First-principles data

aqueous cleavage of the Si-C bond of SiH-CH2 at a corner of the cage Si4(CH2)6, whose other corners bear H (a cluster model of SiC) by acid hydrolysis with H3O⁺, explicit solvation by 3 extra waters, 1 molar etchant, dissociative channel
functional: r2SCAN-D4/SMD//B3LYP-D4
remark: this method missed its lab check; no saddle was found, so a constrained structure stands in for it; in ωB97M-V/SMD it lies below a neighboring minimum, so is no barrier from that side; probably too high, as the hydronium must stay beside the bond
G(TS3) − ΣG(isolated reactants) for Si–O bond making with H transfer at 25 °C: 170.8 kJ/mol

beta-yttrium fluoride, Si-on-F substitution, Wyckoff position 4c, coordinated by 3 Y and 8 F at 2.63 Å on average
functional: r2SCAN meta-GGA
remark: this charge state isn't settled
closest silicon–fluorine distance, charge state 0: 2.00 Å
displacement of Si from the lattice site in charge state 0: 0.53 Å
closest silicon–yttrium distance, charge state -1: 2.58 Å
displacement of Si from the lattice site in charge state -1: 0.24 Å
closest silicon–yttrium distance, charge state -2: 2.66 Å
displacement of Si from the lattice site in charge state -2: 1.06 Å